With DD-RSH-CAM, we obtain for a tungsten-for-zirconium substitution (W_{Zr}) in ordered Hf0.5Zr0.5O2 (P-1, No. 2) (chemically ordered alloy) (remark: this charge state isn't settled) a nearest-neighbour W–O distance, charge state -3 of 2.05 angstrom, a displacement of W from the lattice site in charge state -3 of 0.65 angstrom, a nearest-neighbour W–O distance, charge state -4 of 2.09 angstrom and a displacement of W from the lattice site in charge state -4 of 0.67 angstrom. With DD-RSH-CAM, we obtain for a tungsten-for-magnesium substitution (W_{Mg}) in Al2MgO4 spinel a nearest-neighbour W–O distance, charge state +1 of 1.91 angstrom, a displacement of W from the lattice site in charge state +1 of 0.32 angstrom, a nearest-neighbour W–O distance, charge state 0 of 1.94 angstrom, a displacement of W from the lattice site in charge state 0 of 0.32 angstrom, a nearest-neighbour W–O distance, charge state -2 of 1.99 angstrom and a displacement of W from the lattice site in charge state -2 of 0.49 angstrom. With DFT-r2SCAN, we obtain for a tungsten-for-zirconium substitution (W_{Zr}) in tetragonal ZrSiO4 (I4_1/amd, No. 141) a nearest-neighbour W–O distance, charge state +2 of 1.99 angstrom, a displacement of W from the lattice site in charge state +2 of 0.00 angstrom, a nearest-neighbour W–O distance, charge state -1 of 2.08 angstrom and a displacement of W from the lattice site in charge state -1 of 0.24 angstrom.